## IrCoSi2 (space group Pmn2_1), same cell size and shape as IrPdSi2
optB88-vdW results
calculated band gap: 0.0 eV

## LaPtGa2Al (space group Imm2)
DFT-HSE06 results
calculated band gap: 0.0 eV